With DFT-PBEsol, we obtain for substitutional Bi on the Sn site (Bi_{Sn}) in Cl3SnTl in #161 (site fraction 1/6) a lattice parameter along the a axis of 7.575 Å, a c lattice constant of 19.42 Å, an average bond length at the dopant site (3 nearest neighbors) of 2.769 Å and a relative change in volume per atom of 2.504 %.